r2SCAN predicts that Gd3Si2O6Cl5 [C2/m] has a modulus of rigidity (G) of 29 GPa and a modulus of elasticity of 73 GPa.
HSE06 gives Cs7SiAs7S15 [P1] a calculated band gap E_g of 2.75 eV.
derived from HSE06, and from the study of a defect (r2SCAN, against HSE06's band edges, with one trapped carrier's self-interaction removed) gives a Be_{Al} center in Al2YN3 [Cmc2_1] a distance from the dopant's acceptor transition level to the nearer of the VBM and CBM of 0.82 eV.
r2SCAN+U predicts that a (010) slab of Co2Ge3SbO12 [Cmm2] (on: anion) has an energy of adsorption E_ad of H bound to an anion of -2.56 eV.
r2SCAN predicts that NbLi7O6 [R3] has a mass density of 3.08 g cm⁻³, an energy relative to the most stable decomposition products of 39 meV atom⁻¹ and a cohesive energy of the solid of 4.79 eV per atom.
HSE06 gives Sc23SnSe24S24 [P1] a calculated band gap E_g of 0.87 eV.
r2SCAN predicts that a (123) slab of Pt2NiMo3 [Pmmn] (no spin) has a specific surface energy of 2.67 J/m^2.
r2SCAN+rVV10 predicts that CdMgSr3Sb2Te2 [P3m1] has a modulus of rigidity (G) of 25 GPa and a modulus of elasticity of 61 GPa.
RPBE predicts that the (001) surface of Ru2PtGa4 [I4/mmm] has a ΔE_ads(CO) at the RPBE level of -0.60 eV.
HSE06 (on a learned potential's structures, which DFT didn't relax again where its forces were small, with any size correction from that potential's own relaxations, and in HSE06's lattice) predicts that Cs2HfO3 [Cmcm] (ion: Cu, by: interstitial, directions: 1) (remark: here with no correction for the supercell's size) has a lowest barrier to long-range interstitial Cu migration with the HSE06 hybrid functional of 1.07 eV.
r2SCAN gives a (11-22) slab of Pd6Ge2Bi [P-62c] (remark: on the PdGe side of (11−22), with the saddle 0.25 eV below the gas) an E_a(H2(g) dissociative adsorption, r2SCAN) of 0 eV.
r2SCAN gives HfSrSb2 [R-3m] a net magnetic moment μ of 0.00 μB per atom.